trigonal CsLaO8S2 [P-3m1] was studied in PBE0, where its calculated bandgap equals 7.57 eV.
SrPbHf2O6 [Imm2] (-1% uniaxial strain along [001]) was studied in r2SCANh, where its calculated bandgap equals 4.70 eV.
orthorhombic AlAu4Ca2GaMg2 [C222] was studied in HSEsol, where its calculated bandgap equals 0.00 eV.
tetragonal CGe2Si3 [I-4m2] ([110] axis strained uniaxially by -2.4%) was studied in DFT-PBEsol, where its calculated bandgap equals 0.00 eV.